First-principles data

HSE run on Si, N_Si–O_i, N↑ − N↓ equivalent to 1 μB at q = 0 and 0 μB at q = -1 (remark: such values missed their lab check) finished: 0 K emission peak width (FWHM) for capture of a VBM hole by the -1 charge state = 0.20 eV
DD-r2SCAN run on MgO, Cr_Mg, N↑ − N↓ equivalent to 2 μB at q = +2 and 3 μB at q = +1 (remark: such values missed their lab check) finished: free-to-bound emission linewidth at 0 K (electron capture in charge state +2) = 0.77 eV